Calculated properties

Task: estimate the HSE06 ΔSCF on r2SCAN+rVV10 geometries result for a surface Hf atom (bonded to 6 O, and to O of the adsorbate; 1.6 Å below the adsorbate-free surface's top heavy atom) beside reacted H2O (split into OH (on Hf) and H (on N)) on aminated monoclinic HfO2(001) (bridging NH2: 3.8 nm⁻², bridging OH: 3.8 nm⁻²) (at a coverage of 0.95/nm²) (remark: its lab check passed, but had no case like this; the surface is metastable, as it has a lower form; other products may be lower; less sure for a transition metal in a compound).
Answer: core-level Hf 4f7/2 binding-energy shift (relative to the substrate's own line) 0.14 eV